Computed values

At the DFT-r2SCAN level, Ru2AlSn (space group Fm-3m) shows an ε1 at 633 nm of 9.4 and a dielectric loss factor ε″ at 633 nm wavelength of 9.4. According to DFT-r2SCAN, cubic Y2PbO4 (space group Fd-3m) has an electron DOS mass mde of 6.7 m_e, an effective density of states in the conduction band at 300 K of 4.4e+20 cm⁻³, a spacing of the two lowest CBs of 0.00 eV, a hole effective mass mp* of 2.2 m_e, a m*_DOS,h of 12 m_e and an effective density of states for holes at T = 300 K of 1e+21 cm⁻³. According to DFT-HSE06, Na2U2HfTe6 (space group C2/m) has a theoretical minimum direct band gap of 0.72 eV. According to DFT-r2SCAN, rhombohedral Pd9Sc2Ca (space group R-3m) has a bare conduction-electron plasma energy Ep of 3.43 eV, a minimum unscreened plasma energy over polarizations of 2.54 eV, a first (lowest) plasmon energy of 8.67 eV, a plasmonic figure of merit −ε′/ε″ at 633 nm of 0.32, a total solar absorptance of an opaque surface of 38 % and a luminous transmittance of a 10 nm thick film of 26 %. At the r2SCAN+rVV10 level, C2H3ClOS (space group Pnma) shows an electron DOS mass mde of 11 m_e, an effective density of states in the conduction band at 300 K of 9.4e+20 cm⁻³, a spacing of the two lowest CBs of 0.00 eV, a hole effective mass mp* of 3.1 m_e, a m*_DOS,h of 5.9 m_e and an effective density of states for holes at T = 300 K of 3.6e+20 cm⁻³. At the DFT-r2SCAN level, trigonal BiZrHfP (space group P-3m1) shows a N(EF) with SOC of 0.24 per eV per atom. At the DFT-HSE06 level, GaSbO3 (space group R-3) shows a theoretical minimum direct band gap of 4.45 eV, a theoretical energy gap including spin-orbit interaction of 4.00 eV and a theoretical smallest direct gap including spin–orbit coupling (SOC) of 4.44 eV. According to DFT-r2SCAN, Zr5Rh (space group C2/m) has an elastic constant C46 of -13.8 GPa. At the DFT-r2SCAN level, hexagonal NiCsH3 (space group P63/mmc) shows a formation enthalpy of -0.26 eV per atom. According to DFT-r2SCAN, monoclinic HgScY (space group P21/m) has a compression modulus of 70 GPa. At the DFT-r2SCAN level, Na2PbP2O7 (space group P-1) shows a ratio of bulk to shear moduli (K/G) of 1.90, a longitudinal elastic wave velocity (vl) of 4.02 km/s, a vt of 2.24 km/s, an average elastic wave velocity vm of 2.49 km/s, a characteristic Debye temperature Θ of 314 K and a theoretical minimum κL of 0.85 W/mK. According to DFT-r2SCAN, orthorhombic InPd2Y2 (space group Cmmm) has a mean atoms-in-molecules (AIM) basin volume for Y of 16.3 Å^3, a mean atoms-in-molecules (AIM) basin volume for Pd of 24.1 Å^3 and a mean atoms-in-molecules (AIM) basin volume for In of 31.9 Å^3. At the DFT-r2SCAN level, monoclinic AuV (space group C2/m) shows a N(EF) with SOC of 0.62 per eV per atom. At the DFT-r2SCAN level, LaRh4Cu (space group P-6m2) shows a Vzz at the La nucleus of 6.77 ×10²¹ V/m², a La quadrupolar asymmetry parameter ηQ of 0.00, a La NQCC (absolute value) of 33.7 MHz, a highest NQR transition frequency for La of 7.22 MHz, a Vzz at the Cu nucleus of -3.32 ×10²¹ V/m² and a Cu quadrupolar asymmetry parameter ηQ of 0.00. According to DFT-r2SCAN, tetragonal Pd14FeW (space group P4/mmm) has a 5d orbital population per W atom (occupied states) of 4.6, a centroid of the occupied W 5d PDOS (EF = 0) of -3.57 eV, a 3d orbital population per Fe atom (occupied states) of 6.3, a centroid of the occupied Fe 3d PDOS (EF = 0) of -4.08 eV, a 4d orbital population per Pd atom (occupied states) of 9.3 and a centroid of the occupied Pd 4d PDOS (EF = 0) of -2.80 eV. At the DFT-r2SCAN level, monoclinic Al2Zn3Ag2 (space group C2/m) shows an ε1 at 633 nm of -23 and a dielectric loss factor ε″ at 633 nm wavelength of 29. At the DFT-r2SCAN level, the 193Ir Mössbauer spectrum of Y2Ir3CuAl4 (space group P-4m2) shows a mean isomer shift δ with respect to metallic iridium of 1.49 mm/s. According to DFT-r2SCAN, Hf2O (space group Pnnm) has a N(EF) with SOC of 0.24 per eV per atom and a cohesive energy Ec including the spin-orbit interaction of 6.84 eV per atom. At the r2SCAN+rVV10 level, C14H10Cl4 (space group P21) shows a 2p orbital population per C atom (occupied states) of 3.1, a 1s orbital population per H atom (occupied states) of 0.7, a centroid of the occupied H 1s PDOS (E_VBM = 0) of -5.55 eV, a 3p orbital population per Cl atom (occupied states) of 5.1 and a centroid of the occupied Cl 3p PDOS (E_VBM = 0) of -2.89 eV. According to DFT-r2SCAN, cubic OsGdRa2O6 (space group Fm-3m) has a ΔE_hull of 0.0 meV/atom, an energy of cohesion of 5.88 eV per atom, a crystal density of 9.63 g/cm^3 and a SOC-corrected formation energy of -2.664 eV per atom. At the DFT-r2SCAN level, monoclinic Li7SbAs4 (space group C2/c) shows a mean atoms-in-molecules (AIM) basin volume for Li of 3.9 Å^3, a mean atoms-in-molecules (AIM) basin volume for Sb of 26.2 Å^3 and a mean atoms-in-molecules (AIM) basin volume for As of 44.7 Å^3. According to DFT-r2SCAN, Co5Ni6Pt (space group Cmmm) has a density of electronic states at εF of 0.71 per eV per atom. At the DFT-r2SCAN level, orthorhombic In9Cu2Ba3 (space group Immm) shows a Vzz at the Cu nucleus of -1.22 ×10²¹ V/m², a Cu quadrupolar asymmetry parameter ηQ of 0.43, a Cu NQCC (absolute value) of 6.51 MHz and a highest NQR transition frequency for Cu of 3.35 MHz. At the DFT-r2SCAN level, trigonal Y2CF2 (space group P-3m1) shows an electron DOS mass mde of 1.5 m_e, an effective density of states in the conduction band at 300 K of 4.4e+19 cm⁻³, a spacing of the two lowest CBs of 2.84 eV, a hole effective mass mp* of 2.6 m_e, a m*_DOS,h of 8.6 m_e and an effective density of states for holes at T = 300 K of 6.3e+20 cm⁻³.